First-principles data

Crystal & Space group & Case & Functional & Remark & Result \\
\hline
TiWCu & P4/nmm & - & BEEF-vdW & - & atomic volume 15.0 Å^3/atom \\
CaAuAl (10-10) surface & P-62m, no. 189 & 12.3 Å thick layer & SOGGA & - & surface energy 1.06 J/m2 \\
La2Rh2Pd & P4/mbm, no. 127 & - & SevenNet-l3i5 (machine-learned potential) & - & formation enthalpy -0.72 eV/atom \\
Ca2ZrPd9 & P4/mmm, no. 123 & neutral vacancy on the Ca sublattice (V(Ca)), relative to the pure elements, supercell of 24 atoms & PET-OMat-S (machine-learned potential) & - & formation energy E_f 3.66 eV \\
Ag5In3 & Cmmm, no. 65 & - & vdW-DF2 & - & electronic density of states near the Fermi level (within about 0.4 eV) 0.362 states/eV per atom \\
Mn2CoAl & F-43m, no. 216 & Li substitutional on Al (Li(Al)), 1 out of 8 & r2SCAN meta-GGA & doubtful & substitution energy E_sub 1.72 eV \\
CaMg5As4 (11-20) surface & P-3m1, no. 164 & 6.4 Å thick layer & r2SCAN+D4 & - & surface energy 1.00 J/m2 \\
V2MoAu & P4/mmm & (110) surface, 4.4 Å film & HSE06 hybrid DFT & doubtful: it includes the strain energy of another functional's geometry & surface energy 1.93 J/m2 \\
SrAu2AgZn2 & P-3m1 & - & r2SCAN meta-GGA & - & electronic density of states near the Fermi level (within about 0.2 eV) 0.371 states/eV per atom \\
SrRuGa & - & (101) film, about 8 Å thick (on the ordered crystal's own axes), with Ge for the outermost Ga & DFT (PBEsol) & - & average nearest-neighbour interatomic distance 2.573 angstrom; vertical height h between the lowest and highest atoms 6.456 angstrom; distance from a substituent to the closest unsubstituted atom of the slab 2.410 angstrom \\
La2Cu2O5 & Pbam, no. 55 & Mo substitutional on La (Mo(La)), 1 out of 8 & PET-MAD-S 1.6 (machine-learned potential) & - & substitution energy E_sub 4.77 eV \\
Ti5CrN6 & C2/m, no. 12 & Hf substitutional on Ti (Hf(Ti)) (site 3 of 3), 1 out of 15 & r2SCAN meta-GGA & not the ground state; doubtful: it includes the strain energy of another functional's geometry & substitution energy E_sub 0.05 eV \\
W2Si & Fddd & Ga substituting for Si, 1 in 12 & vdW-DF3-opt2 & - & electronic density of states near the Fermi level (within about 0.4 eV) 0.517 states/eV per atom \\
Ba2Ir3AgSn4 & C222 & Al substituting for Sn (site 1 of 3), 1 in 12 & r2SCAN meta-GGA & - & substitution energy E_sub -0.08 eV \\
WMo2Al8 (1 0 0) surface & C2/m, no. 12 & 9.0 Å thick layer & HSE06 hybrid DFT & - & electronic density of states near the Fermi level (within about 0.2 eV) 0.345 states/eV per atom \\
ordered Rb0.5K0.5SrI3 & R3, no. 146 & Te substitutional on I (Te(I)) (site 1 of 2), 1 out of 18 & PBEsol+SOC & doubtful: the moment doesn't fit the electron count, so bands are partly filled on this k-mesh & net spin magnetization integrated over the cell 0.676 Bohr magnetons; largest local magnetic moment (spin contribution) 0.263 Bohr magnetons; maximum absolute site-resolved orbital moment m_orb 0.090 Bohr magnetons \\